Computed values

Q: What does HSE06 give for Ba<sub>4</sub>Pb<sub>2</sub>Ga<sub>3</sub>Ta<sub>3</sub>O<sub>18</sub> in Imm2?
A: The calculated band gap is 5.34 eV.

Task: estimate the r²SCAN result for Sc<sub>6</sub>InSe<sub>2</sub>S<sub>7</sub> in C2/m.
Answer: G-modulus 23 GPa and elastic modulus 54 GPa

Task: estimate the r²SCAN+rVV10 result for Li<sub>4</sub>ZnGa<sub>2</sub>SnO<sub>8</sub> in P4<sub>3</sub>2<sub>1</sub>2.
Answer: calculated density 5.37 g/cc, ΔE vs. competing phases 30 meV atom⁻¹ and E<sub>coh</sub> 4.63 eV/atom

Q: What does r²SCAN give for SrYSc<sub>4</sub>Ga<sub>2</sub>Si<sub>2</sub>S<sub>2</sub> in Pmmn?
A: The net magnetization is 0.00 μB/atom.